{"formula": "exchange reaction Hf(CH3)2F2(g) + Al(CH3)3(g) → Hf(CH3)3F(g) + Al(CH3)2F(g)", "xc": "ωB97X-D3(BJ)", "length of the newly formed Hf–C bond in the first product [Å]": 2.21, "first-product Mayer bond order for the newly created Hf–C bond": 1.00, "Hirshfeld charge q(Hf) in the first product [e]": 0.84, "Al-F bond length in the second product (bond formed by the reaction) [Å]": 1.67, "Mayer bond order between the newly bonded Al and F atoms in the second product": 1.06, "Hirshfeld charge at the Al center of the second product [e]": 0.65}